formula & space group & method & electron effective mass [m_e] \\
\hline
LiBeP & #166 & LDA & 0.32 \\
ordered In$_{0.2}$Ga$_{0.8}$P$_{0.2}$As$_{0.8}$ & #160 & r²SCAN & 0.05 \\